Calculated properties

Compound  Symmetry  Case  Functional  Result
orthorhombic BaAuSF  Cmme  gold vacancy  r²SCAN with HSE06 band edges  acceptor ionization energy (0/-) 0.05 eV; transition level ε(0/-) measured down from the CBM 2.31 eV
CsGaTe2  C2/c  (11-1) surface, ending in Cs over Te and Cs2Te2, from the bulk band edges  r²SCAN+rVV10  E_vac − E_VBM 4.60 eV